Simulation summary

formula & system & method & remark & Arrhenius activation energy of molecular desorption (250 °C) [eV] & log10 of the prefactor of molecular desorption in s⁻¹ (250 °C) & log10 of the rate constant of molecular desorption in s⁻¹ (150 °C) & log10 of the rate constant of molecular desorption in s⁻¹ (250 °C) & log10 of the rate constant of molecular desorption in s⁻¹ (350 °C) \\
\hline
amorphous SiO$_2$ with 4.1×10¹⁴ OH/cm² & HfCl4 adsorbed on a full inhibitor layer of butanoic acid (bound by nPrCOOH + OH* → C4H7O2* + H2O; 3.4 per nm²), 1.45 nm² supercell & transition-state theory on r2SCAN+rVV10 & not checked against measurements; one patch of a glass that a learned potential made; the slab has a lower form; with estimated vibrations & 1.66 & 18.0 & -1.8 & 2.0 & 4.6 \\